Simulation summary

Within r2SCAN-D4//ωB97X-D3(BJ), the reactant complex of the gas-phase ligand exchange YCp3 + Al(CH3)3 → Y(CH3)Cp2 + Al(CH3)2Cp (multiplicity = 1) (remark: not checked against measurements) is found to have a ΔH(298 K) relative to separated reactants of -43.0 kJ mol⁻¹.

the Ga(CH3)3···Al(CH3)2F product complex formed by gas-phase ligand exchange between Ga(CH3)2F and Al(CH3)3 (multiplicity = 1) was studied in ωB97M-V//ωB97X-D3(BJ) (remark: not checked against measurements), where its ΔH(298 K) relative to separated reactants equals -147.7 kJ mol⁻¹.

Within r2SCAN-D4//ωB97X-D3(BJ), the product complex of the gas-phase protolysis YCp3 + HCOOH → Y(HCOO)Cp2 + CpH (multiplicity = 1) (remark: not checked against measurements) is found to have a ΔH(298 K) relative to separated reactants of -117.4 kJ mol⁻¹.

the RC for the gas-phase protolysis Nb(N(CH3)2)5 + HCOOH → Nb(N(CH3)2)4(HCOO) + HN(CH3)2 (multiplicity = 1) was studied in PW6B95-D3(BJ)//ωB97X-D3(BJ) (remark: not checked against measurements), where its ΔH(298 K) relative to separated reactants equals -37.0 kJ mol⁻¹.

Within PW6B95-D3(BJ)//ωB97X-D3(BJ), the initial complex formed between W(CH3)4(OH)2 and H2O in the gas phase before protolytic cleavage to W(CH3)3(OH)3 and CH4 (multiplicity = 1) (remark: not checked against measurements) is found to have a ΔH(298 K) relative to separated reactants of -21.8 kJ mol⁻¹.

Within r2SCAN-D4//ωB97X-D3(BJ), the initial complex formed between HfCl4 and CH3CH2OH in the gas phase before protolytic cleavage to Hf(CH3CH2O)Cl3 and HCl (multiplicity = 1) (remark: not checked against measurements) is found to have a ΔH(298 K) relative to separated reactants of -82.2 kJ mol⁻¹.

the product complex of the gas-phase abstraction Ti(N(CH3)2)2Cl2 + SiH3 → Ti(N(CH3)2)2Cl + SiH3Cl (doublet) was studied in PBE0-D3(BJ)//ωB97X-D3(BJ) (remark: not checked against measurements), where its ΔH(298 K) relative to separated reactants equals -48.8 kJ mol⁻¹.

Within PBE0-D3(BJ)//ωB97X-D3(BJ), the reactant complex (RC) for the ligand-exchange reaction TaH3Br2 + BH3 → TaH4Br + BH2Br in the gas phase (multiplicity = 1) (remark: not checked against measurements) is found to have a ΔH(298 K) relative to separated reactants of -222.0 kJ mol⁻¹.

Within r2SCAN-D4//ωB97X-D3(BJ), the initial complex formed between Ga(CH3O)(CH3)2 and CH3OH in the gas phase before protolytic cleavage to Ga(CH3O)2(CH3) and CH4 (multiplicity = 1) (remark: not checked against measurements) is found to have a ΔH(298 K) relative to separated reactants of -62.8 kJ mol⁻¹.

the initial complex formed between B(CH3)3 and CH3CH2OH in the gas phase before protolytic cleavage to B(CH3)2(OCH2CH3) and CH4 (multiplicity = 1) was studied in PBE0-D3(BJ)//ωB97X-D3(BJ) (remark: not checked against measurements), where its ΔH(298 K) relative to separated reactants equals -21.2 kJ mol⁻¹.

Within ωB97M-V//ωB97X-D3(BJ), the reactant complex of the gas-phase protolysis TiCpCl3 + N2H4 → Ti(NH2NH)CpCl2 + HCl (multiplicity = 1) (remark: not checked against measurements) is found to have a ΔH(298 K) relative to separated reactants of -48.1 kJ mol⁻¹.

Within PBE0-D3(BJ)//ωB97X-D3(BJ), the reactant complex of the gas-phase abstraction IrCl(CO)3 + SiH3 → Ir(CO)3 + SiH3Cl (doublet) (remark: not checked against measurements; strong spin-orbit coupling is left out) is found to have a ΔH(298 K) relative to separated reactants of -151.2 kJ mol⁻¹.